{"formula": "K3BAs2", "sg": "No. 15", "xc": "r2SCAN+rVV10", "calculated Kane energy of the transition across the least direct gap [eV]": 0.00}
{"formula": "Cs3Nb(O2)4", "sg": "No. 121", "xc": "r2SCAN", "calculated Kane energy of the transition across the least direct gap [eV]": 0.06}
{"formula": "RbSn2F5", "sg": "No. 139", "xc": "r2SCAN+rVV10", "calculated Kane energy of the transition across the least direct gap [eV]": 4.07}
{"formula": "Si4OCl4", "sg": "No. 10", "xc": "r2SCAN+D4", "calculated Kane energy of the transition across the least direct gap [eV]": 1.88}
{"formula": "Sr3WN4", "sg": "No. 114", "xc": "r2SCAN", "calculated Kane energy of the transition across the least direct gap [eV]": 0.26}
{"formula": "Ga3Si2HSe3", "sg": "No. 164", "xc": "r2SCAN+rVV10", "calculated Kane energy of the transition across the least direct gap [eV]": 1.94, "calculated height of the onset of absorption above the band gap [eV]": 0.55}
{"formula": "NaSnTeI", "sg": "No. 129", "xc": "r2SCAN+rVV10", "calculated Kane energy of the transition across the least direct gap [eV]": 2.44}
{"formula": "ZnTi3Nb2O12", "sg": "No. 65", "xc": "r2SCAN", "calculated Kane energy of the transition across the least direct gap [eV]": 0.00}
{"formula": "MgTi2Rh2Sn2", "sg": "I-42d", "case": "gap: G0W0, wavelength: 589, thickness: 30", "xc": "r2SCAN", "calculated Kane energy of the transition across the least direct gap [eV]": 0.01}
{"formula": "Mg2ZnBN3", "sg": "No. 187", "xc": "r2SCAN+rVV10", "calculated Kane energy of the transition across the least direct gap [eV]": 2.35}
{"formula": "Ba2HfSbO6", "sg": "No. 160", "xc": "r2SCAN", "calculated Kane energy of the transition across the least direct gap [eV]": 1.34}
{"formula": "CaSnN2", "sg": "No. 166", "xc": "r2SCAN", "calculated Kane energy of the transition across the least direct gap [eV]": 3.14, "calculated height of the onset of absorption above the band gap [eV]": 0.21}
{"formula": "CdGa2Ge2Te2Cl2", "sg": "P-3m1", "xc": "r2SCAN+D4", "calculated Kane energy of the transition across the least direct gap [eV]": 1.93, "calculated height of the onset of absorption above the band gap [eV]": 0.10}
{"formula": "Sn3SeS2", "sg": "No. 14", "case": "gap: HSE06, wavelength: 1550, thickness: 500", "xc": "r2SCAN", "calculated Kane energy of the transition across the least direct gap [eV]": 0.12}
{"formula": "KSbBr4", "sg": "No. 52", "xc": "r2SCAN+rVV10", "calculated Kane energy of the transition across the least direct gap [eV]": 1.37}
{"formula": "CsZnAs", "sg": "Cmce", "xc": "r2SCAN+rVV10", "calculated Kane energy of the transition across the least direct gap [eV]": 0.00}